Simulation summary

Calculations on a neutral Na interstitial in Na2SeO4 (Fddd) (28-atom cell, from the pure elements) with PET-OMat-S+D3(BJ) (machine-learned potential) yield an E_form of -0.2 eV.
With SevenNet-0 (machine-learned potential), we obtain for perovskite magnesium metagermanate a ΔEf of -2.1 eV per atom. Experiment gives MgGeO3 (phase not stated) a formation enthalpy of -1208.3 kJ/mol (298 K).